formula	symmetry	case	method	remark	result
PdAu3Ga6	P3m1	at 4 GPa	PBEsol	-	density of states within about 0.2 eV of the Fermi level 0.300 states/eV per atom
Sc4RuPd2Zn	R-3m	-	PBEsol	-	density of states within about 0.2 eV of the Fermi level 0.565 states/eV per atom; shear modulus (Hill average) 48.85 GPa; Young's modulus (Hill average) 128.8 GPa; elastic constant C11 184.2 GPa; elastic constant C12 90.66 GPa; elastic constant C13 80.87 GPa
HfN4ScZr2	P2/m	-	vdW-DF3-opt1	-	density of states within about 0.2 eV of the Fermi level 0.276 states/eV per atom
Ni5Ti	Cmmm	(001) plane strained biaxially by +1.5%	LDA	-	density of states within about 0.2 eV of the Fermi level 1.049 states/eV per atom
Ni4Rh	I4/mmm	-	vdW-DF-C09	-	density of states within about 0.2 eV of the Fermi level 1.633 states/eV per atom; spin polarisation near the Fermi level -52.38 %; largest spin moment on one atom 0.664 μB
AlCuTi2	Pmmm	-	r2SCAN	-	density of states within about 0.2 eV of the Fermi level 0.779 states/eV per atom
C2Hf3Mo2N3	R3m	under an applied pressure of 5 GPa	LDA	-	density of states within about 0.2 eV of the Fermi level 0.388 states/eV per atom
NbO4Pb2	I4/mmm	using the Ba2NbO4 cell parameters	r2SCAN	-	density of states within about 0.2 eV of the Fermi level 0.430 states/eV per atom
MnFe4Pt3	Pmm2	-	HSEsol	not the ground state; doubtful: this method may have relaxed the cell to another structure than the given one	density of states within about 0.2 eV of the Fermi level 0.263 states/eV per atom; spin polarisation near the Fermi level -17.00 %; largest spin moment on one atom 4.042 μB
CoRu4Zr5	P4/mmm	under an applied pressure of 9 GPa	LDA	doubtful	density of states within about 0.2 eV of the Fermi level 0.468 states/eV per atom
Ni4Ti	R-3m	-	PBEsol	-	density of states within about 0.2 eV of the Fermi level 1.463 states/eV per atom; spin polarisation near the Fermi level -51.57 %; shear modulus (Hill average) 67.90 GPa; Young's modulus (Hill average) 182.3 GPa; elastic constant C11 297.5 GPa; elastic constant C12 129.4 GPa
Au3Ca2Ga2Pd	P3m1	-	optB88-vdW	-	density of states within about 0.2 eV of the Fermi level 0.473 states/eV per atom
Sc2TiLaO6	R3	-	LDA	-	density of states within about 0.2 eV of the Fermi level 0.543 states/eV per atom; spin polarisation near the Fermi level 98.65 %; largest spin moment on one atom 0.850 μB
Pd3ZrSSe4	P3m1	-	rev-vdW-DF2	-	density of states within about 0.2 eV of the Fermi level 0.625 states/eV per atom
HNiS2	Pmn21	using the HRhS2 cell parameters	optB88-vdW	-	density of states within about 0.2 eV of the Fermi level 0.385 states/eV per atom
IrAgPtNiAl4	Pmmm	-	r2SCAN	-	density of states within about 0.2 eV of the Fermi level 0.306 states/eV per atom
Cu5Pd3Ru	Imm2	-	r2SCAN	-	density of states within about 0.2 eV of the Fermi level 0.668 states/eV per atom; spin polarisation near the Fermi level -48.18 %; largest spin moment on one atom 1.869 μB
AlBN4Y2	P-6m2	-	LDA	-	density of states within about 0.2 eV of the Fermi level 0.530 states/eV per atom
cubic perovskite CuLaO3	-	-	TASK	-	density of states within about 0.2 eV of the Fermi level 0.211 states/eV per atom
tetragonal CrB	I41/amd	-	TASK	-	density of states within about 0.2 eV of the Fermi level 0.464 states/eV per atom
Ba3Ge2Si2	Immm	under an applied pressure of 6 GPa	LDA	-	density of states within about 0.2 eV of the Fermi level 0.544 states/eV per atom
Au3Cu2Sn	Cmmm	-	r²SCAN+SOC	-	density of states within about 0.2 eV of the Fermi level 0.284 states/eV per atom
Ag3Al2Co2	C2/m	(001) plane strained biaxially by -2.4%	WC	-	density of states within about 0.2 eV of the Fermi level 0.715 states/eV per atom
AuTa2	C2/m	-	r²SCAN-L	-	density of states within about 0.2 eV of the Fermi level 0.814 states/eV per atom